Within DFT (PBEsol), the band of the rock of NH2 bonded to Si (7 modes per cell) at the reacting site before the step N-H* + MoF6 → N-MoF5* + HF on β-Si3N4(0001) (NH2: 6.0 nm⁻², NH: 6.0 nm⁻²) (1.5 nm² cell) (remark: not checked against measurements; rough, from few k-points) is found to have an infrared intensity (per cell, summed over both in-plane directions) of 650 km/mol. Within LAK on r2SCAN geometries, an In atom (bonded to 5 O at 2.05 to 2.14 Å) in indium gallium oxide (amorphous, 3 In per 1 Ga) (defect-free, quenched sample 1) (remark: such values missed their lab check, which had only other elements; a learned potential made the glass) is found to have a quadrupole coupling C_Q of ¹¹⁵In of -59 MHz. polar orthorhombic ZrO2 (space group 29) with cation-site Ba at 3.12% and compensating O vacancies on 1.56% of the O sublattice (stress-free, one quasi-random Zr31BaO63 cell, uniform polarization reversal with oxygen crossing the cation planes, through Pbcm) was studied in r2SCAN meta-GGA (remark: the same calculation in r2SCAN+rVV10 missed its lab check; real films switch at far lower fields), where its intrinsic coercive field from the path's steepest slope (forward) equals 14.9 MV/cm and its intrinsic coercive field from the path's steepest slope (backward) equals 14.9 MV/cm. Within r2SCAN meta-GGA, a Ga atom (bonded to 4 O; 3.84 Å from the defect) at an O vacancy holding one H (charge -1; as H on metal; the missing O was bonded to 3 Ga; nearest metals Ga at 1.1 Å, Ga at 1.6 Å, Ga at 2.5 Å, Ga at 3.1 Å and Ga at 3.4 Å) in Ga2O3 with an amorphous structure (remark: not checked against measurements; a learned potential made the glass; metals trap two of the electrons, and in HSE06 such forms are almost never as stable as charge +1; without the cell's charged background, about 0.2 eV higher per unit of positive charge; with the core hole its sign may differ) is found to have an initial-state Ga 1s binding-energy shift (relative to its element's mean in the defect-free film) of 0.15 eV and an initial-state Ga 1s binding-energy shift (relative to the same atom without the defect) of 0.05 eV. Within ωB97X-D3(BJ), gaseous Sn(NCO)4⁻ (doublet, anion of: tetrakis(isocyanato)tin) is found to have a Hirshfeld charge on the Sn atom of 0.67 e, a least positive Hirshfeld charge on one isocyanato ligand of -0.45 e, a most positive Hirshfeld charge on one isocyanato ligand of -0.39 e, a Hirshfeld spin population on the Sn atom of 0.53, a lowest Hirshfeld spin population on one isocyanato ligand of 0.04 and a highest Hirshfeld spin population on one isocyanato ligand of 0.19. Sm-doped tetragonal (P42/nmc) Hf0.5Zr0.5O2 with Sm on 12.5% of cation sites and compensating vacancies on 3.12% of O sites (stress-free, one quasi-random Hf14Zr14Sm4O62 cell) was studied in r2SCAN+rVV10 (remark: not checked against measurements; the tetragonal cell is distorted, and is tetragonal only on average; nearer to cubic than to tetragonal), where its shortest edge of the pseudocubic cell equals 5.132 Å, its middle edge of the pseudocubic cell equals 5.147 Å and its longest edge of the pseudocubic cell equals 5.148 Å. Within transition-state theory on r2SCAN+rVV10, HfCl4 adsorbed on a full inhibitor layer of (dimethylamino)trimethylsilane (bound by SiMe3(NMe2) → SiC4H12N* + CH3*; 0.9 per nm²) on adsorbate-free amorphous Al2O3 (1.11 nm² cell, gas at 10 Pa) (remark: not checked against measurements; one patch of a glass that a learned potential made; with estimated vibrations) is found to have a log10 of the equilibrium fractional coverage by the intact molecule, ignoring reactions (250 °C) of 0.0. Within r2SCAN meta-GGA, monoclinic (P21/c) HfO2 with Si on 9.38% of the cation sites (stress-free, one quasi-random Hf29Si3O64 cell) (remark: not checked against measurements; the monoclinic phase is strongly distorted) is found to have a mean optical permittivity of 4.43. Cl at the coincidence interface of Cu(111) with Ti(0001) (most stable interstitial site, one solute atom per 0.66 nm², matched at 4:3 surface cells, rotated by 30°, Ti strained by -0.6% and -0.6%) was studied in r2SCAN meta-GGA (remark: not checked against measurements; an idealized interface, with no sites tried inside the Ti; a lower, rearranged form isn't counted), where its segregation energy from a substitutional site in bulk Cu (negative if bound) equals -0.18 eV. Within ωB97M-V//ωB97X-D3(BJ), gaseous MoCp2Cl2⁻ (doublet, in loosely held pieces, anion of: dichlorobis(cyclopentadienyl)molybdenum) is found to have an electronic energy of the quartet relative to the doublet of 0.38 eV. Within r2SCAN meta-GGA, an O atom (bonded to 1 Ga and 2 Zn; 2.88 Å from the defect) at interstitial H (charge -1; as H on metal; nearest metals Ga at 1.6 Å, Ga at 2.3 Å, Zn at 2.6 Å, Zn at 3.1 Å and Zn at 3.3 Å) in non-crystalline In–Ga–Zn oxide with [In]:[Ga]:[Zn] = 1:3:6 (remark: not checked against measurements; a learned potential made the glass; usually not the lowest form at this charge; without the cell's charged background, about 0.2 eV higher per unit of positive charge; with the core hole its sign may differ) is found to have an initial-state O 1s binding-energy shift (relative to its element's mean in the defect-free film) of 0.25 eV and an initial-state O 1s binding-energy shift (relative to the same atom without the defect) of -0.09 eV. The reaction MeSH → CH3S* + H* (MeSH = methanethiol) on clean Mo(110) (1.12 nm² cell) was studied in optB88-vdW//r2SCAN+rVV10 (remark: not checked against measurements), where its reaction energy (from the separated reactants to the adsorbed products) equals -3.14 eV. Zirconium incorporated on the aluminum sublattice in ordered In0.75Al0.25As (P-43m) (an ordered alloy) was studied in r2SCAN+rVV10 with HSE06 band edges + a hydrogenic model with r2SCAN's band mass (remark: spin-orbit coupling matters here, and is left out; less sure for a partly filled d or f shell; this method missed its lab check), where its transition level above valence band (+1/0) equals 1.03 eV and its transition level below conduction band (+1/0) equals 0.01 eV. Substitutional Cl (Cl_Ca) in the off-centre configuration in calcium monosilicide (Cmcm) was studied in r2SCAN + defect scattering theory (remark: not checked against measurements), where its residual resistivity in the dilute limit (averaged over directions) equals 67.3 μΩ cm per at.%, its residual resistivity in the dilute limit (along a) equals 67.5 μΩ cm per at.%, its residual resistivity in the dilute limit (along b) equals 94.0 μΩ cm per at.% and its residual resistivity in the dilute limit (along c) equals 40.3 μΩ cm per at.%. trimethyl gallium adsorbed on the bare (111) facet of Cu2O (coverage 0.81 per nm², intact) was studied in r2SCAN+rVV10 (remark: partly dissociated, with a bond stretched by over 18%; at best metastable, as a reacted form is lower in r2SCAN+rVV10), where its net Bader charge on the adsorbate equals 0.20 e and its vacuum level shift on adsorption equals -0.30 eV. polar orthorhombic HfO2 (space group 29) with cation-site Sr at 3.12% and compensating O vacancies on 1.56% of the O sublattice ((001) film at -1% biaxial strain, one quasi-random Hf31SrO63 cell, single domain, axis 1 the long one and 3 along the polarization as counted from fluorite) was studied in r2SCAN meta-GGA (remark: not checked against measurements), where its elastic constant C11 equals 411 GPa, its elastic constant C22 equals 395 GPa, its elastic constant C33 equals 404 GPa, its elastic constant C23 equals 135 GPa, its elastic constant C13 equals 124 GPa and its elastic constant C12 equals 166 GPa.